DFT results

Within PBEsol, Ga2AlN2P (Imm2) is found to have a DOS within ~0.2 eV of E_F of 0.056 states/eV per atom.